Calculated properties

| formula | system | method | remark | result |
|---|---|---|---|---|
| Ti at the Cu/TaN coincidence phase boundary, (111) plane of Cu against the N-terminated (0001) plane of WC-type TaN | one solute atom per 0.66 nm², with TaN strained -0.6% and -0.6% to fit a 4:3 surface-cell match at 30° rotation | DFT (r2SCAN) | not checked against measurements; an idealized interface, with no sites tried inside the TaN; the two sides sheared, so it depends on the coverage; the fracture surfaces are metastable | free-surface segregation energy in copper, solute on the Cu fracture surface, referenced to a bulk substitutional site (negative if bound) -0.04 eV |
| Ta at the Σ9 (221)[1-10] symmetric tilt grain boundary in fcc Cu | one solute atom per 0.77 nm² | DFT (r2SCAN) | not checked against measurements | E_seg^FS (substitutional site in bulk Cu → most stable site on either fracture surface, negative = bound) -0.33 eV |